a collision-limit estimate on r²SCAN-D4//PBE0-D3(BJ) gives the gas-phase reaction [AgH]2 → 2 AgH (remark: not checked against measurements) a log10 of an upper bound on the high-pressure rate constant in s⁻¹ (200 °C) of 2.8, a log10 of an upper bound on the high-pressure rate constant in s⁻¹ (300 °C) of 4.9 and a log10 of an upper bound on the high-pressure rate constant in s⁻¹ (400 °C) of 6.4.
a collision-limit estimate on PBE0-D3(BJ) predicts that the gas-phase reaction CH3F → CH2F + H (remark: not checked against measurements) has a log10 of an upper bound on the high-pressure rate constant in s⁻¹ (200 °C) of -27.7, a log10 of an upper bound on the high-pressure rate constant in s⁻¹ (300 °C) of -19.8 and a log10 of an upper bound on the high-pressure rate constant in s⁻¹ (400 °C) of -14.3.
a collision-limit estimate on r²SCAN-D4//PBE0-D3(BJ) gives the gas-phase reaction Rh(MeCp)(chd) → Rh(MeCp) + chd (chd: 1,3-cyclohexadiene) (remark: not checked against measurements) a log10 of an upper bound on the high-pressure rate constant in s⁻¹ (200 °C) of -18.2, a log10 of an upper bound on the high-pressure rate constant in s⁻¹ (300 °C) of -11.3 and a log10 of an upper bound on the high-pressure rate constant in s⁻¹ (400 °C) of -6.5.
a collision-limit estimate on ωB97M-V//PBE0-D3(BJ) predicts that the gas-phase reaction RhCp(CO)(PF3) → RhCp(PF3) + CO (remark: not checked against measurements; a ground state's spin is unsure) has a log10 of an upper bound on the high-pressure rate constant in s⁻¹ (200 °C) of -5.9, a log10 of an upper bound on the high-pressure rate constant in s⁻¹ (300 °C) of -1.7 and a log10 of an upper bound on the high-pressure rate constant in s⁻¹ (400 °C) of 1.2.
a collision-limit estimate on PBE0-D3(BJ) gives the gas-phase reaction WHF5 → WF5 + H (remark: not checked against measurements) a log10 of an upper bound on the high-pressure rate constant in s⁻¹ (200 °C) of -4.7, a log10 of an upper bound on the high-pressure rate constant in s⁻¹ (300 °C) of -0.8 and a log10 of an upper bound on the high-pressure rate constant in s⁻¹ (400 °C) of 1.9.
a collision-limit estimate on PBE0-D3(BJ) gives the gas-phase reaction NbCl5(NHMe2) → NbCl5 + HNMe2 (remark: not checked against measurements) a log10 of an upper bound on the high-pressure rate constant in s⁻¹ (200 °C) of 6.4, a log10 of an upper bound on the high-pressure rate constant in s⁻¹ (300 °C) of 8.5 and a log10 of an upper bound on the high-pressure rate constant in s⁻¹ (400 °C) of 10.0.
a collision-limit estimate on ωB97M-V//PBE0-D3(BJ) gives the gas-phase reaction AlPhCl2 → AlCl2 + Ph (remark: not checked against measurements) a log10 of an upper bound on the high-pressure rate constant in s⁻¹ (200 °C) of -24.9, a log10 of an upper bound on the high-pressure rate constant in s⁻¹ (300 °C) of -17.1 and a log10 of an upper bound on the high-pressure rate constant in s⁻¹ (400 °C) of -11.6.
a collision-limit estimate on ωB97M(2)//PBE0-D3(BJ) gives the gas-phase reaction BHF2 → BF2 + H (remark: not checked against measurements) a log10 of an upper bound on the high-pressure rate constant in s⁻¹ (200 °C) of -33.4, a log10 of an upper bound on the high-pressure rate constant in s⁻¹ (300 °C) of -24.6 and a log10 of an upper bound on the high-pressure rate constant in s⁻¹ (400 °C) of -18.4.
a collision-limit estimate on r²SCAN-D4//PBE0-D3(BJ) gives the gas-phase reaction GeF4 → GeF3 + F (remark: not checked against measurements) a log10 of an upper bound on the high-pressure rate constant in s⁻¹ (200 °C) of -37.7, a log10 of an upper bound on the high-pressure rate constant in s⁻¹ (300 °C) of -28.0 and a log10 of an upper bound on the high-pressure rate constant in s⁻¹ (400 °C) of -21.1.
a collision-limit estimate on r²SCAN-D4//PBE0-D3(BJ) predicts that the gas-phase reaction TiCl3(iPr-amd) → TiCl3 + iPr-amd (iPr-amd: N,N'-diisopropylacetamidinato) (remark: not checked against measurements) has a log10 of an upper bound on the high-pressure rate constant in s⁻¹ (200 °C) of -18.1, a log10 of an upper bound on the high-pressure rate constant in s⁻¹ (300 °C) of -11.4 and a log10 of an upper bound on the high-pressure rate constant in s⁻¹ (400 °C) of -6.8.
a collision-limit estimate on ωB97M-V//PBE0-D3(BJ) predicts that the gas-phase reaction AuMe(py) → AuMe + pyridine (py: pyridine) (remark: not checked against measurements) has a log10 of an upper bound on the high-pressure rate constant in s⁻¹ (200 °C) of 3.0, a log10 of an upper bound on the high-pressure rate constant in s⁻¹ (300 °C) of 5.5 and a log10 of an upper bound on the high-pressure rate constant in s⁻¹ (400 °C) of 7.3.
a collision-limit estimate on r²SCAN-D4//PBE0-D3(BJ) gives the gas-phase reaction Mg(acac)2(thf) → Mg(acac)2 + THF (acac: acetylacetonato, thf: tetrahydrofuran) (remark: not checked against measurements) a log10 of an upper bound on the high-pressure rate constant in s⁻¹ (200 °C) of 12.4.
a collision-limit estimate on ωB97M-V//PBE0-D3(BJ) predicts that the gas-phase reaction YPh3 → YPh2 + Ph (remark: not checked against measurements) has a log10 of an upper bound on the high-pressure rate constant in s⁻¹ (200 °C) of -18.7, a log10 of an upper bound on the high-pressure rate constant in s⁻¹ (300 °C) of -12.1 and a log10 of an upper bound on the high-pressure rate constant in s⁻¹ (400 °C) of -7.4.
a collision-limit estimate on PBE0-D3(BJ) predicts that the gas-phase reaction Al(iPr-fmd)3 → Al(iPr-fmd)2 + iPr-fmd (iPr-fmd: N,N'-diisopropylformamidinato) (remark: not checked against measurements) has a log10 of an upper bound on the high-pressure rate constant in s⁻¹ (200 °C) of -27.0, a log10 of an upper bound on the high-pressure rate constant in s⁻¹ (300 °C) of -18.3 and a log10 of an upper bound on the high-pressure rate constant in s⁻¹ (400 °C) of -12.2.
a collision-limit estimate on ωB97M(2)//PBE0-D3(BJ) predicts that the gas-phase reaction GeH3(nPr) → GeH3 + nPr (remark: not checked against measurements) has a log10 of an upper bound on the high-pressure rate constant in s⁻¹ (200 °C) of -16.2, a log10 of an upper bound on the high-pressure rate constant in s⁻¹ (300 °C) of -10.1 and a log10 of an upper bound on the high-pressure rate constant in s⁻¹ (400 °C) of -5.8.
a collision-limit estimate on ωB97M-V//PBE0-D3(BJ) predicts that the gas-phase reaction Pd(CO)3 → Pd(CO)2 + CO (remark: not checked against measurements) has a log10 of an upper bound on the high-pressure rate constant in s⁻¹ (200 °C) of 10.6, a log10 of an upper bound on the high-pressure rate constant in s⁻¹ (300 °C) of 11.8 and a log10 of an upper bound on the high-pressure rate constant in s⁻¹ (400 °C) of 12.6.
a collision-limit estimate on ωB97M-V//PBE0-D3(BJ) gives the gas-phase reaction VPhCl3 → VCl3 + Ph (remark: not checked against measurements; unsure, as CCSD(T) disagrees) a log10 of an upper bound on the high-pressure rate constant in s⁻¹ (200 °C) of -3.3, a log10 of an upper bound on the high-pressure rate constant in s⁻¹ (300 °C) of 0.6 and a log10 of an upper bound on the high-pressure rate constant in s⁻¹ (400 °C) of 3.3.
a collision-limit estimate on ωB97M-V//PBE0-D3(BJ) gives the gas-phase reaction [GeBr2]2 → 2 GeBr2 (remark: not checked against measurements) a log10 of an upper bound on the high-pressure rate constant in s⁻¹ (200 °C) of 9.9, a log10 of an upper bound on the high-pressure rate constant in s⁻¹ (300 °C) of 11.5 and a log10 of an upper bound on the high-pressure rate constant in s⁻¹ (400 °C) of 12.6.
a collision-limit estimate on ωB97M-V//PBE0-D3(BJ) predicts that the gas-phase reaction AuMe3(py) → AuMe3 + pyridine (py: pyridine) (remark: not checked against measurements) has a log10 of an upper bound on the high-pressure rate constant in s⁻¹ (200 °C) of 5.7, a log10 of an upper bound on the high-pressure rate constant in s⁻¹ (300 °C) of 8.0 and a log10 of an upper bound on the high-pressure rate constant in s⁻¹ (400 °C) of 9.7.
a collision-limit estimate on ωB97M(2)//PBE0-D3(BJ) gives the gas-phase reaction Nb(NtBu)Et3 → Nb(NtBu)Et2 + Et (remark: not checked against measurements) a log10 of an upper bound on the high-pressure rate constant in s⁻¹ (200 °C) of -10.8, a log10 of an upper bound on the high-pressure rate constant in s⁻¹ (300 °C) of -5.5 and a log10 of an upper bound on the high-pressure rate constant in s⁻¹ (400 °C) of -1.7.
a collision-limit estimate on ωB97M-V//PBE0-D3(BJ) predicts that the gas-phase reaction SnCl4(thf) → SnCl4 + THF (thf: tetrahydrofuran) (remark: not checked against measurements) has a log10 of an upper bound on the high-pressure rate constant in s⁻¹ (200 °C) of 12.1.
a collision-limit estimate on PBE0-D3(BJ) predicts that the gas-phase reaction AlH2F → AlH2 + F (remark: not checked against measurements) has a log10 of an upper bound on the high-pressure rate constant in s⁻¹ (200 °C) of -53.1, a log10 of an upper bound on the high-pressure rate constant in s⁻¹ (300 °C) of -40.9 and a log10 of an upper bound on the high-pressure rate constant in s⁻¹ (400 °C) of -32.3.
a collision-limit estimate on ωB97M(2)//PBE0-D3(BJ) gives the gas-phase reaction InMe2(acac) → InMe2 + acac (acac: acetylacetonato) (remark: not checked against measurements) a log10 of an upper bound on the high-pressure rate constant in s⁻¹ (200 °C) of -24.3, a log10 of an upper bound on the high-pressure rate constant in s⁻¹ (300 °C) of -16.5 and a log10 of an upper bound on the high-pressure rate constant in s⁻¹ (400 °C) of -11.0.
a collision-limit estimate on PBE0-D3(BJ) predicts that the gas-phase reaction ZnCl(Me-amd) → Zn(Me-amd) + Cl (Me-amd: N,N'-dimethylacetamidinato) (remark: not checked against measurements) has a log10 of an upper bound on the high-pressure rate constant in s⁻¹ (200 °C) of -32.6, a log10 of an upper bound on the high-pressure rate constant in s⁻¹ (300 °C) of -24.0 and a log10 of an upper bound on the high-pressure rate constant in s⁻¹ (400 °C) of -17.9.
a collision-limit estimate on CCSD(T)//PBE0-D3(BJ) predicts that the gas-phase reaction GaH2(NMe2) → GaH(NMe2) + H (remark: not checked against measurements) has a log10 of an upper bound on the high-pressure rate constant in s⁻¹ (200 °C) of -21.3, a log10 of an upper bound on the high-pressure rate constant in s⁻¹ (300 °C) of -14.6 and a log10 of an upper bound on the high-pressure rate constant in s⁻¹ (400 °C) of -9.9.
a collision-limit estimate on r²SCAN-D4//PBE0-D3(BJ) gives the gas-phase reaction SbPhCl2 → SbCl2 + Ph (remark: not checked against measurements) a log10 of an upper bound on the high-pressure rate constant in s⁻¹ (200 °C) of -9.5, a log10 of an upper bound on the high-pressure rate constant in s⁻¹ (300 °C) of -4.5 and a log10 of an upper bound on the high-pressure rate constant in s⁻¹ (400 °C) of -1.0.
a collision-limit estimate on CCSD(T)//PBE0-D3(BJ) predicts that the gas-phase reaction Fe(C2Me2)(CO)4 → Fe(C2Me2)(CO)3 + CO (C2Me2: 2-butyne) (remark: not checked against measurements; a large T1 diagnostic) has a log10 of an upper bound on the high-pressure rate constant in s⁻¹ (200 °C) of 10.6, a log10 of an upper bound on the high-pressure rate constant in s⁻¹ (300 °C) of 11.9 and a log10 of an upper bound on the high-pressure rate constant in s⁻¹ (400 °C) of 12.8.
a collision-limit estimate on ωB97M(2)//PBE0-D3(BJ) gives the gas-phase reaction Ta(NtBu)I3 → Ta(NtBu)I2 + I (remark: not checked against measurements) a log10 of an upper bound on the high-pressure rate constant in s⁻¹ (200 °C) of -19.7, a log10 of an upper bound on the high-pressure rate constant in s⁻¹ (300 °C) of -13.1 and a log10 of an upper bound on the high-pressure rate constant in s⁻¹ (400 °C) of -8.5.
a collision-limit estimate on ωB97M(2)//PBE0-D3(BJ) gives the gas-phase reaction [YMe3]2 → 2 YMe3 (remark: not checked against measurements) a log10 of an upper bound on the high-pressure rate constant in s⁻¹ (200 °C) of -5.8, a log10 of an upper bound on the high-pressure rate constant in s⁻¹ (300 °C) of -1.4 and a log10 of an upper bound on the high-pressure rate constant in s⁻¹ (400 °C) of 1.6.
a collision-limit estimate on CCSD(T)//PBE0-D3(BJ) predicts that the gas-phase reaction SeH(vinyl) → SeH + vinyl (remark: not checked against measurements) has a log10 of an upper bound on the high-pressure rate constant in s⁻¹ (200 °C) of -15.7, a log10 of an upper bound on the high-pressure rate constant in s⁻¹ (300 °C) of -9.9 and a log10 of an upper bound on the high-pressure rate constant in s⁻¹ (400 °C) of -5.8.
a collision-limit estimate on CCSD(T)//PBE0-D3(BJ) gives the gas-phase reaction Ga(CF3)3 → Ga(CF3)2 + CF3 (remark: not checked against measurements) a log10 of an upper bound on the high-pressure rate constant in s⁻¹ (200 °C) of -12.4, a log10 of an upper bound on the high-pressure rate constant in s⁻¹ (300 °C) of -6.8 and a log10 of an upper bound on the high-pressure rate constant in s⁻¹ (400 °C) of -2.8.
a collision-limit estimate on ωB97M-V//PBE0-D3(BJ) gives the gas-phase reaction TiCp2Et2 → TiCp2Et + Et (remark: not checked against measurements; unsure, as CCSD(T) disagrees) a log10 of an upper bound on the high-pressure rate constant in s⁻¹ (200 °C) of 4.9, a log10 of an upper bound on the high-pressure rate constant in s⁻¹ (300 °C) of 7.7 and a log10 of an upper bound on the high-pressure rate constant in s⁻¹ (400 °C) of 9.6.